Simulation summary

According to r2SCAN ΔSCF on r2SCAN+rVV10 geometries, an S atom (in CH3O3S; bonded to 3 O and C) of the adsorbed product of the step OH* + MeSO3H → O3SMe* + H2O on OH-terminated amorphous SiO$_2$ (4.1 OH nm⁻²) (θ = 0.69 nm⁻²) (remark: not checked against measurements; one small patch, and a learned potential made the glass; the surface is metastable, as it has a lower form; the product may have lower forms) has a ΔBE(S 2p3/2) vs. S bonded to 3 O and C in CH3SO3H(g) of 0.05 eV, an initial-state part of the S 2p3/2 shift (relative to S bonded to 3 O and C in gaseous MeSO3H) of 0.99 eV and a final-state (screening) part of the S 2p3/2 shift (relative to S bonded to 3 O and C in gaseous MeSO3H) of -0.94 eV.
At the PBEsol ΔSCF on r2SCAN+rVV10 geometries level, an S atom (in CH3OS; bonded to O and C, and to 2 Mo of the surface) of reacted MeSO3H (split into CH3OS (on Mo), O (on Mo) and OH (on Mo)) on bare Mo(110) (coverage 0.89 per nm²) (remark: not checked against measurements; other products may be lower) shows a core-level S 2p3/2 binding-energy shift (relative to S bonded to 3 O and C in gaseous MeSO3H, after adding the adsorbate-free surface's work function) of -5.44 eV.